First-principles data

Within DFT-PBEsol, Zr₂Ti₂NbN₅(100) in C2/m (13.4 Å film) is found to have a density of states within about 0.2 eV of the Fermi level of 0.467 states/eV per atom.
A neutral vacancy on the molybdenum sublattice (V_Mo) in WMoO₂S₂ in P6̄m2 (24-atom cell, from the pure elements) was studied in optB86b-vdW (remark: doubtful: it includes the strain energy of another functional's geometry), where its formation energy equals 4.49 eV.
A neutral vacancy on the selenium sublattice (V_Se) (6-fold site) in BaSe₃ in P4̄2₁m (32-atom cell, Se-rich) was studied in DFT-PBEsol, where its formation energy equals 0.89 eV.
zinc-blende SiC was studied in DFT-PBE, where its calculated band gap equals 1.37 eV. When SiC (F-43m) is measured, the band gap is 2.3 eV (β, sphalerite, 298 K).
Within SevenNet-l3i5 (machine-learned potential), Zr₂TiN₃(101̄0) in P3̄m1 (10.9 Å film) is found to have a surface energy of 2.21 J/m2.
MgCdZnO₃ in P3m1 was studied in DFT-PBEsol, where its calculated smallest direct gap equals 0.519 eV.
GeSi₄C in Cm was studied in DFT-PBE, where its calculated band gap equals 0.00 eV.
tetragonal ZrO₂(100) (9.0 Å film) was studied in DFT-r2SCAN, where its calculated band gap equals 3.49 eV. Measurements on bulk ZrO2 (tetragonal, P42/nmc) find a band gap of 5.8 eV.
Within DFT-PBEsol, Si4GeC3 in P-43m (remark: doubtful) is found to have a density of states within about 0.4 eV of the Fermi level of 0.099 states/eV per atom.
A substitutional aluminum impurity at the silicon site (Al_Si) (12-fold site) in TiSi₂ in C2/c (1 in 20) was studied in DFT-PBEsol, where its lattice constant a equals 3.525 Å, its lattice constant b equals 13.32 Å, its lattice constant c equals 3.573 Å, its mean distance from the doped site to its 12 nearest neighbours equals 2.746 Å and its change in volume per atom equals 0.508 %.
Within PBE+D3(BJ), an isolated sheet of CdGeI₆ in P312 (1 layer) is found to have an electron affinity of 5.71 eV.
Within PET-OMAD-S (machine-learned potential), the (010) surface of MnP-type PdSi in Pnma (3.5 Å film) is found to have a surface energy of 1.46 J/m2.